Relaxed structures from a DFT study of B on Ga's site next to Mn on Ga's site in GaN (P63mc)

They can include metastable forms and reference structures, such as a clean host or a free molecule. Learned potentials proposed many of the starting structures, and made any amorphous part.

A periodic cell (BGa148MnN150, charge +1, net moment 3 μB), relaxed in HSE06:
300
Lattice="15.9242 0 0 -7.9621 13.7908 0 0 0 15.534" pbc="T T T"
Ga -0.114 1.828 0.014
Ga 3.155 1.84 0.002
Ga 9.632 1.843 0.006
B 12.735 1.789 0.016
Ga 11.16 4.534 0.013
Ga 1.588 4.626 0.011
Ga 4.772 4.594 -0.001
Ga 7.965 4.592 0
Ga 9.567 7.339 -0.002
Ga -3.185 7.353 0.009
Ga 0.022 7.376 0.005
Ga 3.195 7.363 0
Ga 6.378 7.352 -0.001
Ga -4.78 10.117 0
Ga -1.588 10.123 0.001
Ga 4.781 10.111 0.001
Ga -6.39 12.881 0.002
Ga -3.189 12.877 0.001
Ga 0.012 12.881 0.002
Ga 3.235 12.92 0.005
Ga 6.317 12.906 0.006
N 12.734 1.811 1.677
N -1.606 4.592 1.829
N -0.016 1.837 1.947
N 6.37 1.836 1.95
N 9.558 1.837 1.949
N 1.586 4.601 1.949
N 11.143 4.586 1.946
N 9.561 7.348 1.949
N 7.963 10.112 1.95
N 3.19 12.865 1.949
N 6.364 12.863 1.95
N 3.173 1.838 1.951
N 4.772 4.594 1.95
N 7.96 4.593 1.95
N -3.187 7.357 1.95
N 0.006 7.361 1.95
N 3.186 7.354 1.952
N 6.373 7.351 1.952
N -4.778 10.114 1.951
N -1.593 10.115 1.953
N 1.596 10.117 1.95
N 4.779 10.106 1.952
N -6.375 12.872 1.951
N -3.188 12.872 1.952
N 0 12.871 1.952
Ga 11.168 0.921 2.522
Ga 14.293 0.919 2.525
Ga 12.714 3.606 2.49
Ga 1.584 0.915 2.586
Ga 4.774 0.92 2.586
Ga 7.964 0.918 2.585
Ga 0.014 3.664 2.567
Ga 3.185 3.674 2.59
Ga 6.367 3.674 2.589
Ga 9.543 3.671 2.589
Ga 1.597 6.443 2.595
Ga 4.78 6.434 2.59
Ga 7.964 6.432 2.589
Ga 11.148 6.428 2.588
Ga -1.59 6.459 2.561
Ga -3.186 9.202 2.591
Ga 0.003 9.206 2.59
Ga 3.186 9.194 2.591
Ga 6.372 9.19 2.589
Ga 9.555 9.191 2.586
Ga 4.776 11.941 2.59
Ga 7.958 11.95 2.587
Ga -4.781 11.954 2.589
Ga -1.594 11.956 2.59
Ga 1.594 11.956 2.587
N 1.584 0.92 4.537
N 4.773 0.921 4.54
N 7.963 0.919 4.537
N 11.161 0.926 4.491
N 14.314 0.923 4.49
N -0.01 3.682 4.509
N 3.178 3.677 4.54
N 6.368 3.676 4.541
N 9.554 3.675 4.535
N 12.748 3.657 4.458
N -1.594 6.421 4.51
N 1.591 6.434 4.542
N 4.777 6.433 4.542
N 7.964 6.432 4.542
N 11.15 6.429 4.535
N -3.184 9.191 4.541
N -0.001 9.193 4.541
N 3.184 9.192 4.543
N 6.37 9.191 4.542
N 9.555 9.19 4.54
N 4.776 11.947 4.538
N -4.781 11.952 4.542
N -1.594 11.952 4.542
N 1.592 11.953 4.539
N 7.96 11.952 4.538
Ga 11.154 4.586 5.149
Ga -0.015 1.835 5.153
Ga 3.18 1.837 5.178
Ga 6.37 1.837 5.178
Ga 9.562 1.833 5.159
Ga 12.738 1.834 5.161
Ga -1.603 4.587 5.153
Ga 1.587 4.596 5.174
Ga 4.775 4.595 5.179
Ga 7.962 4.594 5.18
Ga -3.185 7.351 5.17
Ga -0.002 7.353 5.172
Ga 3.186 7.355 5.18
Ga 6.371 7.353 5.178
Ga 9.556 7.351 5.178
Ga -4.779 10.112 5.179
Ga -1.593 10.115 5.18
Ga 1.593 10.115 5.179
Ga 4.778 10.111 5.18
Ga 7.962 10.112 5.178
Ga -6.374 12.871 5.178
Ga -3.187 12.872 5.178
Ga 0 12.872 5.178
Ga 3.187 12.877 5.16
Ga 6.365 12.874 5.16
N -0.008 1.84 7.111
N 3.179 1.837 7.133
N 6.369 1.837 7.132
N 9.558 1.836 7.117
N 12.738 1.84 7.113
N -1.598 4.593 7.109
N 1.583 4.593 7.129
N 4.774 4.594 7.132
N 7.965 4.593 7.134
N 11.153 4.59 7.109
N -3.183 7.35 7.125
N -0.005 7.352 7.126
N 3.183 7.353 7.133
N 6.371 7.353 7.132
N 9.558 7.351 7.132
N -4.778 10.112 7.132
N -1.594 10.113 7.132
N 1.592 10.114 7.132
N 4.777 10.114 7.134
N 7.963 10.113 7.132
N -6.374 12.873 7.133
N -3.187 12.872 7.132
N 0.001 12.872 7.132
N 3.186 12.875 7.117
N 6.368 12.875 7.118
Ga 1.584 0.921 7.765
Ga 4.775 0.919 7.768
Ga 7.965 0.921 7.766
Ga 11.145 0.917 7.758
Ga 14.33 0.918 7.757
Ga -0.009 3.673 7.764
Ga 3.181 3.676 7.767
Ga 6.369 3.675 7.768
Ga 9.56 3.672 7.762
Ga 12.737 3.675 7.758
Ga -1.594 6.43 7.763
Ga 1.589 6.434 7.764
Ga 4.777 6.434 7.767
Ga 7.964 6.433 7.767
Ga 11.149 6.427 7.763
Ga -3.185 9.192 7.765
Ga -0.001 9.194 7.766
Ga 3.184 9.194 7.767
Ga 6.37 9.193 7.767
Ga 9.554 9.192 7.768
Ga -4.78 11.952 7.767
Ga -1.593 11.953 7.767
Ga 1.596 11.955 7.766
Ga 4.776 11.956 7.764
Ga 7.957 11.953 7.766
N 1.579 0.925 9.727
N 4.774 0.922 9.724
N 7.968 0.923 9.724
N 11.148 0.919 9.711
N 14.33 0.919 9.712
N -0.012 3.674 9.73
N 3.178 3.678 9.724
N 6.369 3.676 9.723
N 9.563 3.673 9.726
N 12.739 3.675 9.712
N -1.593 6.429 9.725
N 1.589 6.434 9.722
N 4.777 6.434 9.721
N 7.965 6.433 9.722
N 11.151 6.425 9.726
N -3.185 9.19 9.722
N 0.001 9.193 9.722
N 3.184 9.194 9.721
N 6.371 9.193 9.721
N 9.554 9.191 9.724
N -4.781 11.953 9.722
N -1.593 11.954 9.721
N 1.598 11.957 9.724
N 4.777 11.958 9.725
N 7.955 11.955 9.725
Ga 12.737 1.835 10.337
Ga -0.015 1.834 10.369
Ga 3.179 1.837 10.357
Ga 6.371 1.837 10.358
Ga 9.565 1.832 10.368
Ga -1.606 4.593 10.359
Ga 1.586 4.596 10.353
Ga 4.776 4.596 10.355
Ga 7.964 4.593 10.353
Ga 11.154 4.587 10.368
Ga -3.184 7.354 10.357
Ga -0.001 7.356 10.355
Ga 3.186 7.356 10.353
Ga 6.371 7.354 10.354
Ga 9.557 7.351 10.356
Ga -4.778 10.114 10.356
Ga -1.593 10.115 10.354
Ga 1.594 10.118 10.355
Ga 4.778 10.115 10.352
Ga 7.961 10.114 10.357
Ga -6.375 12.872 10.356
Ga -3.187 12.872 10.356
Ga 0.001 12.873 10.356
Ga 3.187 12.881 10.368
Ga 6.366 12.879 10.367
N -0.035 1.838 12.347
N 3.171 1.837 12.316
N 6.374 1.835 12.315
N 9.58 1.828 12.334
N 12.738 1.837 12.28
N -1.62 4.59 12.339
N 1.576 4.595 12.321
N 4.772 4.594 12.312
N 7.967 4.591 12.309
N 11.171 4.575 12.343
N 9.566 7.347 12.315
N -3.178 7.352 12.322
N -0.003 7.356 12.317
N 3.185 7.355 12.308
N 6.374 7.352 12.31
N -4.777 10.114 12.312
N -1.592 10.116 12.31
N 1.596 10.123 12.312
N 4.78 10.114 12.307
N 7.963 10.118 12.314
N -6.376 12.877 12.313
N -3.188 12.873 12.311
N 0.002 12.873 12.311
N 3.192 12.896 12.332
N 6.363 12.894 12.332
Ga 4.774 0.921 12.946
Ga 7.973 0.919 12.95
Ga -0.018 3.683 12.921
Ga 3.179 3.676 12.943
Ga 6.369 3.675 12.942
Ga 9.554 3.67 12.945
Ga -1.589 6.438 12.945
Ga 1.596 6.443 12.942
Ga 4.78 6.435 12.943
Ga 7.966 6.432 12.943
Ga 11.156 6.424 12.949
Ga -3.183 9.199 12.943
Ga 0.003 9.205 12.944
Ga 3.187 9.197 12.942
Ga 6.371 9.193 12.944
Ga 9.556 9.192 12.945
Ga 4.776 11.949 12.946
Ga -4.782 11.956 12.943
Ga -1.592 11.958 12.944
Ga 1.599 11.965 12.948
Ga 7.954 11.96 12.949
Ga 1.575 0.921 12.95
Ga 11.191 0.94 12.999
Ga 14.277 0.934 13.001
Ga 12.739 3.616 12.98
N 1.517 0.946 14.906
N 4.766 0.929 14.901
N 8.012 0.931 14.904
N -0.084 3.712 14.93
N 3.154 3.681 14.899
N 6.369 3.676 14.897
N 9.568 3.671 14.896
N -1.562 6.389 14.935
N 1.595 6.444 14.896
N 4.78 6.433 14.898
N 7.972 6.428 14.897
N 11.182 6.383 14.905
N -3.179 9.186 14.899
N 0.01 9.211 14.898
N 3.187 9.197 14.896
N 6.373 9.192 14.897
N 9.557 9.188 14.9
N 4.775 11.943 14.894
N -4.79 11.962 14.899
N -1.589 11.963 14.899
N 1.625 11.997 14.902
N 7.929 11.987 14.903
N 11.38 1.042 14.99
N 14.089 1.028 14.991
N 12.794 3.363 15.031
Ga 6.385 1.837 15.532
Mn -1.661 4.539 15.493
Ga 1.61 10.141 15.532
Ga 7.956 10.124 15.532

A periodic cell (BGa148MnN150, net moment 4 μB), relaxed in HSE06:
300
Lattice="15.9242 0 0 -7.9621 13.7908 0 0 0 15.534" pbc="T T T"
Ga 9.631 1.843 0.005
B 12.723 1.808 0.005
Ga 11.178 4.508 0.018
Ga 7.968 4.59 0.002
Ga -3.169 7.348 0.014
Ga 9.577 7.331 0
Ga 0.021 7.372 0.007
Ga 6.38 7.352 -0.001
Ga -4.777 10.114 0.002
Ga -1.587 10.118 0.002
Ga 1.611 10.14 -0.001
Ga 4.783 10.112 0.001
Ga -6.388 12.881 0
Ga -3.189 12.875 0
Ga 0.012 12.879 0.002
Ga 3.235 12.92 0.005
Ga 6.32 12.921 0.002
N 12.727 1.821 1.682
N 3.171 1.84 1.945
N 6.367 1.837 1.95
N -0.021 1.852 1.934
N -1.65 4.621 1.941
N 1.575 4.601 1.937
N 6.362 12.869 1.948
N 9.554 1.838 1.95
N 4.768 4.595 1.95
N 7.954 4.594 1.953
N 11.131 4.587 1.956
N 9.558 7.35 1.952
N -3.193 7.366 1.96
N -0.002 7.362 1.958
N 3.183 7.355 1.952
N 6.371 7.352 1.953
N -4.781 10.119 1.954
N -1.594 10.117 1.955
N 1.594 10.118 1.952
N 4.778 10.108 1.953
N 7.962 10.114 1.95
N -6.378 12.877 1.951
N -3.19 12.873 1.952
N -0.002 12.871 1.953
N 3.188 12.866 1.951
Ga 11.172 0.929 2.52
Ga 14.291 0.934 2.51
Ga 12.719 3.629 2.515
Ga 1.571 0.928 2.574
Ga 4.768 0.923 2.582
Ga 7.963 0.919 2.584
Ga -0.028 3.692 2.558
Ga 3.169 3.68 2.579
Ga 6.361 3.676 2.587
Ga 9.542 3.673 2.59
Ga -1.604 6.446 2.587
Ga 1.588 6.437 2.585
Ga 4.776 6.434 2.586
Ga 7.963 6.433 2.589
Ga 11.149 6.427 2.587
Ga -3.189 9.202 2.593
Ga 0 9.201 2.59
Ga 3.184 9.193 2.588
Ga 6.371 9.192 2.588
Ga 9.554 9.192 2.586
Ga 4.776 11.946 2.587
Ga -4.785 11.958 2.588
Ga -1.596 11.956 2.589
Ga 1.594 11.957 2.586
Ga 7.956 11.956 2.582
N 1.58 0.923 4.53
N 4.771 0.922 4.538
N 7.96 0.919 4.538
N 11.157 0.925 4.492
N 14.31 0.927 4.485
N -0.013 3.684 4.515
N 3.175 3.679 4.535
N 6.365 3.677 4.541
N 9.547 3.676 4.539
N 12.73 3.654 4.491
N -1.598 6.439 4.541
N 1.589 6.436 4.539
N 4.776 6.435 4.54
N 7.962 6.433 4.543
N 11.147 6.431 4.541
N -3.188 9.196 4.546
N -0.002 9.197 4.544
N 3.183 9.194 4.542
N 6.369 9.192 4.542
N 9.552 9.192 4.541
N 4.775 11.948 4.536
N -4.783 11.955 4.542
N -1.596 11.954 4.543
N 1.591 11.955 4.54
N 7.958 11.953 4.536
Ga -0.019 1.842 5.146
Ga 3.175 1.84 5.17
Ga 6.367 1.837 5.176
Ga 9.56 1.834 5.159
Ga 12.734 1.835 5.165
Ga -1.61 4.592 5.15
Ga 1.58 4.596 5.169
Ga 4.77 4.595 5.174
Ga 7.958 4.594 5.18
Ga 11.148 4.587 5.159
Ga -3.189 7.356 5.18
Ga -0.004 7.356 5.176
Ga 3.182 7.354 5.175
Ga 6.369 7.353 5.177
Ga 9.555 7.352 5.179
Ga -4.782 10.115 5.179
Ga -1.595 10.115 5.18
Ga 1.592 10.116 5.178
Ga 4.777 10.113 5.178
Ga 7.96 10.115 5.177
Ga -6.377 12.876 5.172
Ga -3.19 12.874 5.176
Ga -0.002 12.872 5.177
Ga 3.186 12.879 5.158
Ga 6.364 12.88 5.154
N -0.009 1.839 7.108
N 3.18 1.837 7.125
N 6.369 1.836 7.131
N 9.557 1.836 7.118
N 12.736 1.837 7.118
N -1.6 4.594 7.112
N 1.584 4.594 7.126
N 4.775 4.595 7.128
N 7.964 4.593 7.135
N 11.148 4.592 7.119
N -3.187 7.353 7.135
N -0.004 7.355 7.131
N 3.184 7.354 7.129
N 6.371 7.353 7.132
N 9.557 7.352 7.135
N -4.779 10.113 7.134
N -1.594 10.113 7.134
N 1.592 10.115 7.133
N 4.777 10.115 7.133
N 7.962 10.113 7.132
N -6.374 12.873 7.128
N -3.187 12.872 7.131
N 0 12.872 7.133
N 3.185 12.874 7.117
N 6.367 12.874 7.113
Ga 1.583 0.922 7.759
Ga 4.774 0.92 7.766
Ga 7.965 0.921 7.766
Ga 11.145 0.917 7.76
Ga 14.33 0.917 7.754
Ga -0.011 3.674 7.76
Ga 3.18 3.676 7.76
Ga 6.368 3.675 7.766
Ga 9.559 3.672 7.767
Ga 12.738 3.676 7.758
Ga -1.594 6.429 7.765
Ga 1.59 6.435 7.761
Ga 4.777 6.434 7.765
Ga 7.964 6.433 7.769
Ga 11.148 6.427 7.77
Ga -3.186 9.192 7.77
Ga -0.001 9.194 7.768
Ga 3.184 9.194 7.766
Ga 6.37 9.193 7.767
Ga 9.554 9.192 7.77
Ga -4.781 11.953 7.766
Ga -1.594 11.953 7.768
Ga 1.596 11.955 7.766
Ga 4.777 11.957 7.763
Ga 7.956 11.954 7.763
N 1.585 0.921 9.717
N 4.776 0.92 9.721
N 7.969 0.922 9.725
N 11.147 0.917 9.711
N 14.33 0.915 9.705
N -0.009 3.673 9.723
N 3.184 3.675 9.714
N 6.372 3.675 9.721
N 9.564 3.671 9.729
N 12.741 3.673 9.711
N -1.591 6.427 9.724
N 1.593 6.436 9.715
N 4.78 6.434 9.719
N 7.967 6.432 9.724
N 11.152 6.423 9.731
N -3.184 9.189 9.725
N 0.002 9.194 9.723
N 3.186 9.194 9.72
N 6.372 9.192 9.721
N 9.556 9.189 9.725
N -4.779 11.951 9.721
N -1.592 11.952 9.722
N 1.599 11.956 9.724
N 4.778 11.957 9.723
N 7.956 11.953 9.722
Ga 12.74 1.834 10.337
Ga 1.591 4.596 10.344
Ga -0.013 1.83 10.36
Ga 3.179 1.837 10.354
Ga 6.372 1.836 10.358
Ga 9.566 1.831 10.371
Ga -1.603 4.59 10.37
Ga 4.777 4.594 10.353
Ga 7.967 4.592 10.356
Ga 11.16 4.584 10.376
Ga -3.18 7.35 10.363
Ga 9.561 7.349 10.362
Ga 0.001 7.353 10.355
Ga 3.187 7.354 10.353
Ga 6.373 7.352 10.356
Ga -4.776 10.112 10.359
Ga -1.591 10.113 10.358
Ga 1.595 10.116 10.357
Ga 4.779 10.114 10.353
Ga 7.963 10.113 10.358
Ga -6.373 12.871 10.355
Ga -3.186 12.871 10.356
Ga 0.002 12.872 10.357
Ga 3.188 12.88 10.369
Ga 6.368 12.879 10.367
N -0.028 1.82 12.319
N 3.175 1.835 12.31
N 6.376 1.834 12.314
N 9.581 1.826 12.335
N 12.74 1.829 12.273
N -1.611 4.581 12.339
N 1.596 4.599 12.294
N 4.78 4.593 12.307
N 7.971 4.59 12.31
N 11.177 4.569 12.345
N -3.173 7.348 12.321
N 9.571 7.343 12.32
N 0.004 7.355 12.31
N 3.191 7.356 12.306
N 6.378 7.351 12.31
N -4.773 10.11 12.313
N -1.59 10.113 12.312
N 1.599 10.121 12.312
N 4.782 10.113 12.307
N 7.967 10.115 12.314
N -6.372 12.87 12.309
N -3.185 12.871 12.31
N 0.003 12.871 12.311
N 3.193 12.892 12.331
N 6.366 12.889 12.33
Ga 1.575 0.918 12.947
Ga 4.774 0.919 12.945
Ga 0.009 3.668 12.922
Ga 3.183 3.677 12.94
Ga 6.373 3.674 12.944
Ga 1.598 6.436 12.94
Ga 4.782 6.433 12.944
Ga 7.971 6.429 12.946
Ga -3.18 9.191 12.949
Ga 0.006 9.198 12.947
Ga 3.189 9.195 12.944
Ga 6.374 9.192 12.945
Ga 9.56 9.188 12.948
Ga 4.779 11.949 12.948
Ga -4.78 11.952 12.945
Ga -1.59 11.954 12.946
Ga 7.957 11.959 12.949
Ga 7.975 0.918 12.951
Ga 11.195 0.938 13.001
Ga 14.284 0.936 12.997
Ga 12.75 3.604 13.006
Ga 9.561 3.67 12.951
Ga -1.578 6.429 12.959
Ga 11.166 6.415 12.958
Ga 1.601 11.963 12.95
N -0.002 3.675 14.845
N 1.53 0.929 14.901
N 4.771 0.925 14.899
N 8.01 0.928 14.905
N 3.177 3.68 14.893
N 6.373 3.675 14.897
N 9.561 3.67 14.899
N -1.557 6.439 14.923
N 1.6 6.442 14.892
N 4.785 6.434 14.897
N 7.975 6.428 14.899
N 11.188 6.374 14.913
N -3.181 9.189 14.903
N 0.016 9.215 14.901
N 3.19 9.197 14.897
N 6.375 9.191 14.897
N 9.558 9.184 14.903
N 4.778 11.943 14.896
N -4.788 11.957 14.9
N -1.588 11.961 14.9
N 1.626 11.995 14.904
N 7.93 11.984 14.903
N 11.369 1.03 14.989
N 14.092 1.032 14.984
N 12.742 3.339 15.018
Ga 3.155 1.841 15.526
Ga 6.385 1.837 15.531
Ga -0.099 1.862 15.52
Mn -1.666 4.552 15.499
Ga 1.572 4.599 15.515
Ga 4.774 4.593 15.531
Ga 3.192 7.356 15.532
Ga 7.958 10.124 15.532

A periodic cell (BGa148MnN150, charge -1, net moment 5 μB), relaxed in HSE06:
300
Lattice="15.9242 0 0 -7.9621 13.7908 0 0 0 15.534" pbc="T T T"
Ga 11.182 4.497 0
Ga 4.782 4.593 0
Ga 7.965 4.592 0.002
Ga 6.376 7.355 0
Ga -4.783 10.119 0.001
Ga 1.605 10.136 -0.001
Ga 4.779 10.115 0
Ga -6.387 12.878 0.002
Ga -3.19 12.873 -0.001
Ga 0.01 12.877 0.001
Ga 3.229 12.917 0.004
N 12.723 1.833 1.675
N -0.01 1.842 1.947
N 3.177 1.837 1.949
N 9.554 1.839 1.947
N 6.361 12.873 1.946
N 6.37 1.837 1.951
N 1.597 4.598 1.953
N 4.779 4.596 1.955
N 7.959 4.596 1.955
N 11.142 4.588 1.95
N -3.186 7.36 1.954
N 0 7.36 1.953
N 3.186 7.356 1.954
N 6.372 7.355 1.954
N 9.558 7.351 1.951
N -4.781 10.116 1.955
N -1.594 10.115 1.952
N 1.595 10.119 1.953
N 4.778 10.11 1.954
N 7.96 10.116 1.951
N -6.374 12.871 1.954
N -3.188 12.871 1.953
N -0.001 12.871 1.953
N 3.187 12.868 1.952
N -1.592 4.597 2.055
Ga 11.179 0.938 2.511
Ga 14.29 0.946 2.503
Ga 12.748 3.643 2.512
Ga 1.576 0.924 2.577
Ga 4.772 0.921 2.582
Ga 7.967 0.92 2.581
Ga -0.008 3.686 2.587
Ga 3.18 3.678 2.585
Ga 6.37 3.676 2.588
Ga 9.555 3.677 2.583
Ga -1.595 6.424 2.589
Ga 1.586 6.434 2.583
Ga 4.777 6.435 2.586
Ga 7.966 6.434 2.587
Ga 11.157 6.425 2.577
Ga -3.186 9.191 2.586
Ga 0 9.192 2.583
Ga 3.183 9.193 2.587
Ga 6.37 9.193 2.588
Ga 9.554 9.191 2.583
Ga -4.783 11.954 2.588
Ga -1.594 11.952 2.586
Ga 1.595 11.957 2.585
Ga 4.776 11.95 2.584
Ga 7.954 11.96 2.58
N 1.587 0.918 4.535
N 4.775 0.92 4.539
N 7.962 0.919 4.537
N 11.158 0.925 4.49
N 14.312 0.928 4.486
N 3.186 3.677 4.542
N 6.37 3.676 4.543
N 9.549 3.677 4.536
N 12.727 3.652 4.503
N 1.592 6.436 4.543
N 4.778 6.435 4.542
N 7.962 6.434 4.542
N 11.148 6.432 4.537
N -3.188 9.196 4.543
N 0.001 9.197 4.542
N 3.185 9.195 4.542
N 6.369 9.193 4.543
N 9.552 9.193 4.54
N 4.776 11.949 4.536
N -4.78 11.953 4.543
N -1.594 11.953 4.542
N 1.592 11.955 4.539
N 7.958 11.954 4.536
N 0.011 3.672 4.55
N -1.595 6.447 4.555
Ga -1.601 4.589 5.136
Ga -0.013 1.836 5.154
Ga 3.179 1.838 5.173
Ga 6.37 1.837 5.175
Ga 9.564 1.836 5.154
Ga 12.736 1.838 5.165
Ga 1.591 4.595 5.179
Ga 4.776 4.595 5.176
Ga 7.963 4.595 5.178
Ga 11.153 4.586 5.156
Ga -3.186 7.354 5.178
Ga -0.003 7.355 5.178
Ga 3.183 7.354 5.175
Ga 6.37 7.354 5.177
Ga 9.558 7.351 5.174
Ga -4.78 10.113 5.176
Ga -1.593 10.113 5.175
Ga 1.592 10.116 5.175
Ga 4.776 10.114 5.177
Ga 7.961 10.116 5.175
Ga -6.374 12.873 5.173
Ga -3.187 12.872 5.176
Ga 0 12.872 5.175
Ga 3.187 12.881 5.154
Ga 6.364 12.884 5.152
N -0.006 1.834 7.116
N 3.182 1.836 7.129
N 6.37 1.837 7.131
N 9.556 1.836 7.115
N 12.737 1.835 7.119
N -1.597 4.593 7.108
N 1.591 4.595 7.135
N 4.777 4.596 7.131
N 7.964 4.594 7.133
N 11.147 4.593 7.117
N -3.189 7.354 7.135
N -0.001 7.356 7.134
N 3.186 7.356 7.13
N 6.37 7.355 7.132
N 9.555 7.354 7.13
N -4.78 10.113 7.131
N -1.594 10.114 7.13
N 1.592 10.115 7.131
N 4.777 10.116 7.133
N 7.961 10.114 7.131
N -6.373 12.871 7.13
N -3.187 12.872 7.131
N 0 12.872 7.131
N 3.184 12.874 7.114
N 6.367 12.873 7.112
Ga 1.584 0.922 7.764
Ga 4.774 0.92 7.768
Ga 7.966 0.921 7.766
Ga 11.145 0.918 7.758
Ga 14.33 0.917 7.756
Ga -0.011 3.675 7.759
Ga 3.183 3.676 7.766
Ga 6.37 3.676 7.767
Ga 9.561 3.673 7.764
Ga 12.741 3.678 7.755
Ga -1.594 6.426 7.761
Ga 1.591 6.435 7.765
Ga 4.777 6.435 7.766
Ga 7.964 6.434 7.767
Ga 11.146 6.428 7.766
Ga -3.186 9.192 7.766
Ga -0.001 9.194 7.767
Ga 3.184 9.194 7.766
Ga 6.369 9.194 7.767
Ga 9.553 9.192 7.768
Ga -4.781 11.953 7.766
Ga -1.593 11.952 7.767
Ga 1.596 11.955 7.765
Ga 4.776 11.959 7.762
Ga 7.955 11.955 7.764
N 1.585 0.921 9.72
N 4.775 0.92 9.723
N 7.967 0.922 9.723
N 11.143 0.916 9.707
N 14.33 0.915 9.704
N -0.009 3.674 9.72
N 3.185 3.675 9.718
N 6.371 3.676 9.721
N 9.56 3.671 9.724
N 12.739 3.675 9.706
N -1.594 6.427 9.719
N 1.594 6.436 9.715
N 4.778 6.435 9.72
N 7.963 6.434 9.721
N 11.145 6.425 9.721
N -3.186 9.194 9.718
N 0 9.196 9.719
N 3.185 9.195 9.72
N 6.37 9.194 9.721
N 9.553 9.191 9.722
N -4.781 11.953 9.72
N -1.593 11.953 9.721
N 1.597 11.956 9.722
N 4.776 11.958 9.722
N 7.954 11.955 9.722
Ga 12.738 1.836 10.335
Ga 1.588 4.596 10.349
Ga -0.014 1.835 10.366
Ga 3.178 1.838 10.36
Ga 6.371 1.837 10.36
Ga 9.565 1.834 10.371
Ga -1.603 4.588 10.38
Ga 4.776 4.595 10.357
Ga 7.967 4.593 10.356
Ga 11.158 4.586 10.372
Ga 9.559 7.35 10.361
Ga -3.186 7.351 10.354
Ga -0.002 7.352 10.353
Ga 3.183 7.354 10.357
Ga 6.371 7.353 10.357
Ga -4.778 10.113 10.358
Ga -1.594 10.112 10.359
Ga 1.592 10.115 10.358
Ga 4.776 10.116 10.355
Ga 7.961 10.116 10.359
Ga -6.375 12.874 10.358
Ga -3.187 12.871 10.358
Ga 0.001 12.872 10.358
Ga 3.186 12.881 10.369
Ga 6.366 12.883 10.37
N -0.028 1.823 12.318
N 3.174 1.836 12.314
N 6.374 1.835 12.314
N 9.577 1.828 12.332
N 12.735 1.825 12.261
N -1.615 4.58 12.339
N 1.596 4.6 12.293
N 4.779 4.595 12.308
N 7.966 4.593 12.307
N 11.164 4.576 12.328
N 9.561 7.348 12.316
N -3.192 7.357 12.298
N 0.004 7.357 12.298
N 3.187 7.356 12.309
N 6.373 7.354 12.31
N -4.78 10.115 12.309
N -1.594 10.113 12.311
N 1.595 10.121 12.311
N 4.778 10.115 12.307
N 7.962 10.118 12.314
N -6.375 12.872 12.309
N -3.187 12.871 12.311
N 0.001 12.871 12.311
N 3.188 12.89 12.328
N 6.363 12.891 12.33
Ga 4.772 0.921 12.949
Ga 3.179 3.68 12.948
Ga 6.372 3.676 12.947
Ga 1.588 6.433 12.945
Ga 4.777 6.434 12.947
Ga 7.966 6.431 12.947
Ga -3.187 9.189 12.949
Ga 0.002 9.192 12.95
Ga 3.185 9.195 12.946
Ga 6.37 9.194 12.945
Ga 9.555 9.191 12.948
Ga -4.784 11.954 12.947
Ga -1.593 11.952 12.947
Ga 4.776 11.953 12.949
Ga 1.57 0.922 12.955
Ga 7.974 0.919 12.952
Ga 11.194 0.941 13
Ga 14.281 0.947 12.997
Ga 12.734 3.603 13.018
Ga 0.006 3.673 12.955
Ga 9.56 3.675 12.953
Ga -1.596 6.44 12.957
Ga 11.16 6.417 12.953
Ga 1.599 11.961 12.951
Ga 7.953 11.963 12.952
N 1.543 0.913 14.905
N 4.774 0.923 14.902
N 8.005 0.925 14.904
N 0.089 3.634 14.858
N 3.204 3.678 14.897
N 6.374 3.675 14.898
N 9.537 3.672 14.897
N 1.596 6.438 14.896
N 4.782 6.437 14.9
N 7.966 6.432 14.899
N 11.171 6.378 14.905
N -1.595 6.524 14.865
N -3.199 9.21 14.9
N 0.017 9.22 14.9
N 3.189 9.198 14.898
N 6.37 9.194 14.897
N 9.55 9.189 14.902
N 4.776 11.944 14.896
N -4.79 11.959 14.9
N -1.589 11.96 14.9
N 1.622 11.991 14.903
N 7.925 11.988 14.905
N 11.35 1.009 14.984
N 14.09 1.044 14.976
N 12.635 3.318 14.956
Ga 3.156 1.841 15.527
Ga 6.385 1.837 15.531
Ga 9.628 1.846 15.532
B 12.696 1.838 15.51
Ga -0.084 1.868 15.528
Mn -1.649 4.541 15.514
Ga 1.588 4.587 15.527
Ga 9.575 7.33 15.53
Ga -3.173 7.351 15.529
Ga -0.011 7.356 15.526
Ga 3.181 7.354 15.532
Ga -1.593 10.112 15.53
Ga 7.953 10.129 15.531
Ga 6.314 12.937 15.532
